First-principles data

LAK run on CdZn5STe2Se3 [Cm] (remark: doubtful: it includes the strain energy of another functional's geometry) finished: energy relative to the composition-weighted average of CdZn5SSe5 and CdZn5STe5 in their Cm forms = 15.35 meV per atom